DFT results

The reaction O-H* + Ru(chd)(CO)3 → O-Ru(CO)3(chd·H)* (Ru(chd)(CO)3 = tricarbonyl(1,3-cyclohexadiene)ruthenium) at a full inhibitor layer of (dimethylamino)trimethylsilane (bound by SiMe3(NMe2) + H* → SiC3H9* + C2H7N; 2.8 per nm²), less one molecule per cell, on amorphous SiO2 film surface with an areal OH density of 4.1/nm² (1.45 nm² periodic slab model) was studied in HSE06-D3(BJ)//r2SCAN+rVV10 (remark: not checked against measurements; one patch of a glass that a learned potential made; the slab has a lower form), where its transition-state energy relative to the separated reactants equals 1.37 eV, its transition-state energy relative to the adsorbed state equals 2.10 eV, its TS energy on the inhibited surface relative to that on the uninhibited surface, each at its best site equals 1.50 eV and its final-state energy with products adsorbed, relative to reactants at infinite separation equals 0.11 eV. Within rev-vdW-DF2//r2SCAN+rVV10, the reaction RuO4 → RuO4* (in which the surface's Si-N bond parts) at a full inhibitor layer of 1,2,4-triazole (bound by triazole + NH2* → C2H2N3* + NH3; 3.4 per nm²) on amorphous Si3N4 with surface densities of 4.3 NH2 and 4.3 NH per nm² (1.16 nm² periodic slab model) (remark: not checked against measurements; a structure isn't fully relaxed; from a constrained structure, not a true saddle; its edge-sharing tetrahedra may be unusually reactive; one patch of a glass that a learned potential made; the slab has a lower form) is found to have a transition-state energy relative to the separated reactants of 2.85 eV, a transition-state energy relative to the adsorbed state of 3.33 eV and a TS energy on the inhibited surface relative to that on the uninhibited surface, each at its best site of 2.52 eV.